When PaNi in Cmcm, orthorhombic is calculated with DFT-r2SCAN, the computed band gap is 0.00 eV. We ran DFT-r2SCAN on Ni3Mo2N4 in C2/m, monoclinic and found that its volume is 9.7 A^3/atom. When Sc3MoO6 in R-3, rhombohedral is calculated with r2SCAN+U, the stabilisation energy of the lowest-energy order found (collinear or non-collinear) with respect to the candidate's own magnetic order is 0.0 meV per magnetic atom, the energy gain of noncollinear order at fixed geometry is 0.0 meV per magnetic atom, the energy lowering from the most stable collinear to a non-collinear spin structure is 0.0 meV per magnetic atom, the E(lowest coplanar or collinear) − E(noncoplanar) is 0.0 meV per magnetic atom, the EFM − E_min (minimum over collinear and non-collinear orders) is 2 meV per magnetic atom and the magnetization allowing for noncollinear spins is 0.00 T. When Mo2Fe3Si in P63/mmc, hexagonal is calculated with DFT-r2SCAN, the modulus of rigidity (G) is 123 GPa and the elastic modulus (E) is 311 GPa.